Computed values

Within r2SCAN, C<sub>11</sub>H<sub>10</sub>Cl<sub>2</sub>CuIN<sub>2</sub>S<sub>2</sub> (space group P-1) is found to have a r2SCAN gap without the coupling of 1.67 eV.
Within r2SCAN, CsAsH<sub>2</sub> (space group Pmmn) is found to have a r2SCAN gap without the coupling of 1.96 eV.
Y4AlSbS9 (space group Aea2, No. 41) was studied in r2SCAN, where its r2SCAN gap without the coupling equals 2.65 eV.
Within r2SCAN, AgPSe<sub>4</sub> (space group P-1) is found to have a r2SCAN gap without the coupling of 0.60 eV.
Within r2SCAN, Rb<sub>2</sub>NaInF<sub>6</sub> (space group Fm-3m) is found to have a r2SCAN gap without the coupling of 6.46 eV.
Sr<sub>3</sub>AlO<sub>4</sub>F (space group I4/mcm) was studied in r2SCAN, where its r2SCAN gap without the coupling equals 5.06 eV.
Within r2SCAN, Ra<sub>3</sub>CdSi<sub>2</sub>O<sub>8</sub> (space group P-3m1) is found to have a r2SCAN gap without the coupling of 4.03 eV.
Cs<sub>4</sub>Cu<sub>2</sub>BiAs (space group Amm2) was studied in r2SCAN, where its r2SCAN gap without the coupling equals 1.26 eV.
Tl<sub>3</sub>Mg<sub>2</sub>Br<sub>7</sub> (space group Cmmm) was studied in r2SCAN, where its r2SCAN gap without the coupling equals 3.34 eV.
Sr<sub>3</sub>Sc<sub>2</sub>TeO<sub>9</sub> (space group P-3m1) was studied in r2SCAN, where its r2SCAN gap without the coupling equals 4.13 eV.
C<sub>17</sub>H<sub>22</sub>O<sub>5</sub>S (space group P1) was studied in r2SCAN, where its r2SCAN gap without the coupling equals 3.57 eV.
Within r2SCAN, Th<sub>2</sub>NpN<sub>5</sub> (space group C2/c) is found to have a r2SCAN gap without the coupling of 0.76 eV.